Computed values

When monoclinic ordered CdS0.5Se0.25Te0.25 (space group Pm) (at 2 GPa) is calculated with r2SCAN, the volume is 28 Å³ per atom.